Simulation summary

r2SCAN+rVV10 predicts that a substitutional S impurity at the Te site (S_Te) in rhombohedral antimony tritelluride (space group #166) (Wyckoff position 6c, coordinated by 3 Sb at an average distance of 3.00 Å) has a nearest-neighbour S–Sb distance, charge state 0 of 2.67 Å and a S off-site displacement, q = 0 of 0.47 Å.